transition-state theory on r²SCAN+rVV10 gives the reaction [C8H17S]* + HfCp(NMe2)3 → NMe2* + [C8H17S]Hf(C5H5)(NMe2)2 (HfCp(NMe2)3 = (cyclopentadienyl)tris(dimethylamido)hafnium) at a full inhibitor layer of 1-octanethiol (bound by OctSH + OH* → C8H17S* + H2O; 4.2 per nm²) on amorphous HfO2 with 6.7 OH per nm² (1.19 nm² cell, gas at 10 Pa) (remark: not checked against measurements; from a constrained structure, not a true saddle; one patch of a glass that a learned potential made; the final products' energy is unknown; with estimated vibrations) a log10 of the net turnover frequency in s⁻¹ at 150 °C, neglecting competing reactions of -49.2, a log10 of the net turnover frequency in s⁻¹ at 250 °C, neglecting competing reactions of -41.2 and a log10 of the net turnover frequency in s⁻¹ at 350 °C, neglecting competing reactions of -35.7.

transition-state theory on r²SCAN+rVV10 predicts that the reaction HfCp(NMe2)3 → C11H22HfN3* + H* (by C-H scission; HfCp(NMe2)3 = (cyclopentadienyl)tris(dimethylamido)hafnium) at a full inhibitor layer of octylphosphonic acid (bound by OctPO3H2 → PC8H18O3* + ½ H2; 5.4 per nm²), less one molecule per cell, on clean (111) facet of Cu (1.48 nm² periodic slab, gas held at 10 Pa) (remark: not checked against measurements; a surface atom is drawn up, over an unknown barrier; from a constrained structure, not a true saddle; its electronic state is in doubt; the final products' energy is unknown; the reference layer relaxed to a lower form; with estimated vibrations) has a log10 of the net turnover frequency in s⁻¹ at 150 °C, neglecting competing reactions of -55.9, a log10 of the net turnover frequency in s⁻¹ at 250 °C, neglecting competing reactions of -45.7 and a log10 of the net turnover frequency in s⁻¹ at 350 °C, neglecting competing reactions of -38.8.

r²SCAN+rVV10 gives the reaction O-H* + Ru(tmm)(CO)3 → O-Ru(CO)3(tmm·H)* (Ru(tmm)(CO)3 = tricarbonyl(trimethylenemethane)ruthenium) at a full inhibitor layer of (dimethylamino)trimethylsilane (bound by SiMe3(NMe2) → SiC3H9* + C2H6N*; 0.7 per nm²) on dried amorphous SiO2, with strained, exposed Si and 1.4 free OH per nm² (1.45 nm² cell) (remark: one patch of a glass that a learned potential made; the slab has a lower form) an atoms-in-molecules (AIM) charge of the reacting O atom at the transition state of -1.48 e, an atoms-in-molecules (AIM) charge of the reacting H atom at the transition state of 0.61 e, an atoms-in-molecules (AIM) charge of the reacting Ru atom at the transition state of 0.95 e and an atoms-in-molecules (AIM) charge of the reacting C atom at the transition state of -0.15 e.

transition-state theory on optB88-vdW//r²SCAN+rVV10 gives the reaction Ru(EtCp)2 → C14H17Ru* + H* (by C-H scission; Ru(EtCp)2 = bis(ethylcyclopentadienyl)ruthenium) at a full inhibitor layer of butyltrihydroxysilane (bound by Si(nBu)(OH)3 → SiC4H11O3* + ½ H2; 5.1 per nm²) on clean (0001) facet of Ru (1.57 nm² periodic slab, gas held at 10 Pa) (remark: not checked against measurements; from a constrained structure, not a true saddle; with estimated vibrations) an Arrhenius activation energy at 250 °C, relative to the adsorbed state of 4.96 eV, a log10(k/s⁻¹) from the adsorbed state at 250 °C of -35.0 and a base-10 logarithm of the reactive sticking coefficient, 250 °C of -45.9.

transition-state theory on optB88-vdW//r²SCAN+rVV10 predicts that MoO2Cl2 adsorbed on a full inhibitor layer of (dimethylamino)trimethylsilane (bound by SiMe3(NMe2) → SiC3H9* + C2H6N*; 1.2 per nm²) on (110)-oriented W with a (2×1) superstructure of O in threefold hollows (one O per two surface W atoms) (1.70 nm² periodic slab, gas held at 10 Pa) (remark: not checked against measurements; with estimated vibrations) has a log10(θ) at adsorption-desorption equilibrium for the intact molecule, 400 °C, reactions ignored of -0.9.

transition-state theory on r²SCAN+rVV10 predicts that the reaction C6H9* + H2 → BuCCH + H* at a full inhibitor layer of 1-hexyne (bound by BuCCH → C6H9* + ½ H2; 5.6 per nm²) on pristine TiN(100) (1.78 nm² periodic slab, gas held at 10 Pa) (remark: this method missed its lab check on layers' densities and losses; may be too slow, as its settled product isn't used) has a log10 of the net turnover frequency in s⁻¹ at 150 °C, neglecting competing reactions of -10.5, a log10 of the net turnover frequency in s⁻¹ at 250 °C, neglecting competing reactions of -6.9, a log10 of the net turnover frequency in s⁻¹ at 350 °C, neglecting competing reactions of -4.5 and a log10 of the net turnover frequency in s⁻¹ at 450 °C, neglecting competing reactions of -2.8.